Q: What does vdW-DF2 give for TiNbRu3Ga in Amm2 (+3% [001] uniaxial strain)?
A: The electronic density of states near the Fermi level (within about 0.2 eV) is 0.247 states/eV per atom, the E_strained − E_unstrained is 8.020 meV/atom and the longitudinal stress in uniaxial tension (+) or compression (−) is 5.654 GPa.

Task: estimate the DFT (PBEsol) result for NiB2 in P63/mmc (remark: without LO-TO splitting).
Answer: top zone-centre optical mode 664 1/cm

Q: What does Stillinger-Weber (force field) give for CdHgZnSe3 in P3m1?
A: The Voigt–Reuss–Hill shear modulus is 25.54 GPa, the VRH Young's modulus is 66.72 GPa, the elastic stiffness constant C11 is 100.8 GPa, the elastic stiffness constant C12 is 42.33 GPa, the elastic stiffness constant C13 is 35.89 GPa and the elastic stiffness constant C33 is 89.19 GPa.

Task: estimate the PET-OMat-S (machine-learned potential) result for Sr3CaN4H2 in P1.
Answer: bulk modulus B 43 GPa

Task: estimate the DFT (PBEsol) result for ScTiAg4Al2 in P4/mmm.
Answer: bulk modulus B 119 GPa

Task: estimate the r2SCAN meta-GGA result for Mg2PN3 in Cmc21 (biaxially strained by +1% in the (100) plane).
Answer: E_strained − E_unstrained 1.838 meV/atom and average of the two in-plane principal stresses (tension taken as positive) 3.007 GPa

Q: What does DFT-LDA give for Cd2MgZn3Se6 in P1?
A: The computed smallest direct gap is 1.058 eV.

Task: estimate the r²SCAN+rVV10 result for BaIr2Cu in R3m.
Answer: volume 22.4 A^3/atom

Q: What does HSE06 hybrid DFT give for TiNbMoGe in P4mm?
A: The bulk modulus B is 191 GPa.

Task: estimate the DFT (PBEsol) result for AlSc2In in Pmmm (cell parameters taken from MgSc2In).
Answer: electronic density of states near the Fermi level (within about 0.2 eV) 0.929 states/eV per atom, average Fermi velocity 2.626 10⁵ m/s, unscreened plasma energy averaged over polarisation directions 3.401 eV and orientation-averaged ρλ product 16.45 10⁻¹⁶ Ω m²

Q: What does r²SCAN+SOC give for Mg2Pb2Se3Te in Cm?
A: The computed bandgap energy is 0.88 eV.

Q: What does SevenNet-0+D3(BJ) (machine-learned potential) give for yttrium niobate in F-43m?
A: The Voigt–Reuss–Hill shear modulus is 6.08 GPa, the VRH Young's modulus is 17.58 GPa, the elastic stiffness constant C11 is 59.39 GPa, the elastic stiffness constant C12 is 51.25 GPa, the elastic stiffness constant C44 is 7.95 GPa and the Hill-averaged Poisson ratio is 0.446.

Q: What does r²SCAN+D3(BJ)-ATM give for barium titanium sulfide in R-3c?
A: The formation energy from the elements is -2.00 eV/atom.

Q: What does r2SCAN meta-GGA give for K3ZnF6 in P-1 (remark: doubtful: a missing or small moment may come from starting with too little spin, or none)?
A: The electronic density of states near the Fermi level (within about 0.2 eV) is 1.011 states/eV per atom.

Q: What does HSE03 give for Ca3AlO in Pm-3m (+1% [110] uniaxial strain)?
A: The computed bandgap energy is 0.00 eV.

Task: estimate the DFT-LDA result for Ag2HgGeS2Te2 in C2.
Answer: bulk modulus B 51 GPa

Q: What does DFT-LDA give for AgCu3In2 in P3m1 (remark: doubtful: it includes the strain energy of another functional's geometry)?
A: The formation energy from the elements is 0.22 eV/atom.

Q: What does rev-vdW-DF2 give for BaSr3Te4 in P4/mmm?
A: The elastic stiffness constant C13 is 9.90 GPa, the elastic stiffness constant C33 is 87.73 GPa, the elastic stiffness constant C44 is 15.45 GPa, the Hill-averaged Poisson ratio is 0.239, the polycrystalline longitudinal elastic wave velocity vl is 3.671 km/s and the transverse acoustic velocity vT in polycrystalline form is 2.149 km/s.

Q: What does optB88-vdW give for tungsten pentafluoride in C2/c (biaxially strained by +2.4% in the (001) plane)?
A: The lowest zone-center optical phonon frequency (negative if imaginary) is 66.67 1/cm.

Task: estimate the SevenNet-0 (machine-learned potential) result for Ru3As2 in P-3m1 (remark: without LO-TO splitting).
Answer: top zone-centre optical mode 200 1/cm

Task: estimate the r²SCAN+rVV10 result for MgYAu2Cd2 in P-3m1 (+1% biaxial strain in the (0001) plane).
Answer: volume 21.1 A^3/atom

Q: What does MACE-MPA-0 (machine-learned potential) give for Cs2SeN2 in R-3m (remark: doubtful: it relaxed to a cell whose proportions differ from the given one's by over 8%)?
A: The bulk modulus B is 15 GPa.

Task: estimate the HSE06 hybrid DFT result for In4GaN5 in I-4.
Answer: volume 14.6 A^3/atom

Q: What does HSE06 hybrid DFT give for Ba3SSe2 in P-3m1?
A: The unit-cell parameter a is 4.636 Å, the unit-cell edge length c is 11.37 Å, the density ρ is 4.724 g/cm3, the ⟨dNN⟩ is 3.268 Å and the mean nearest-neighbour (NN) distance of barium for a coordination number of 6 is 3.280 Å.

Q: What does EAM (force field) give for Pd3Cu in P63/mmc?
A: The lowest zone-center optical phonon frequency (negative if imaginary) is 75.35 1/cm.

Task: estimate the MS1 result for MgVN2 in R-3m.
Answer: electronic density of states near the Fermi level (within about 0.2 eV) 0.583 states/eV per atom and average Fermi velocity 3.044 10⁵ m/s

Task: estimate the PBE0-1/3 result for MgCdSeS in I41md.
Answer: computed smallest direct gap 3.249 eV

Q: What does PET-MAD-S 1.6 (machine-learned potential) give for SrSiO3 in Pm-3m (-0.8% uniaxial strain along [110])?
A: The lattice thermal conductivity at 300 K, averaged over x, y and z is 16.61 W m⁻¹ K⁻¹ and the direction-averaged lattice contribution to the thermal conductivity at 300 K with every element isotopically pure is 16.72 W m⁻¹ K⁻¹.

Task: estimate the PBEsol+D3 result for Mg7Zn in Fm-3m.
Answer: volume 20.6 A^3/atom

Q: What does WC give for Lu2HfO5 in C2/c (remark: doubtful)?
A: The directionally averaged hole effective mass (harmonic mean) is 2.012 mₑ.

Q: What does DFT (PBEsol) give for FeRu3Ga12 in Amm2 (+2.4% biaxial strain in the (001) plane) (remark: without LO-TO splitting)?
A: The top zone-centre optical mode is 337 1/cm.

Q: What does r2SCAN meta-GGA give for Ga3As2Sb in Pmn21?
A: The density ρ is 5.394 g/cm3, the ⟨dNN⟩ is 2.481 Å, the unit-cell parameter a is 4.123 Å, the lattice parameter b is 12.39 Å, the unit-cell edge length c is 5.795 Å and the avg. NN distance at the Ga site (4 neighbors) is 2.523 Å.